Computed values

| Crystal | Space group | Theory | Excess enthalpy over a mechanical mixture of I-42d CuAlSe2 and I-42d CuGaSe2 [meV per atom] |
|---|---|---|---|
| GaAlCu2Se4 | I-4, No. 82 | PBE | 1.253 |